crystal	symmetry	theory	energy of formation [eV per atom]
C12H10As2Te2	No. 1	r2SCAN+D3(BJ)	0.2
Pt6In	No. 148	PET-OMat-S (machine-learned potential)	-0.1